Simulation summary

Ba2Y8Fe13 (P-3m1) by DFT-r2SCAN -> K_0 31 GPa
Cu2SSe3SnZn (P1) by DFT-r2SCAN -> K_0 67 GPa
B2O5Th (P2_1/c) by DFT-r2SCAN -> K_0 203 GPa
CsPt2Al2 (R-3m) by r²SCAN+rVV10 -> K_0 43 GPa
barium yttrium tin selenide (BaY2Sn2Se) (Pmmn) by r²SCAN+rVV10 -> K_0 59 GPa
silver gold indium oxide (AgAu2In3O6) (C2/m) by r²SCAN+rVV10 -> K_0 140 GPa
Sc-Nb-Ga-Al compound Sc2Nb5Ga3Al20 (Amm2) by DFT-r2SCAN -> K_0 116 GPa
Ba4Be3N2O6Si (C2/m) by r²SCAN+rVV10 -> K_0 105 GPa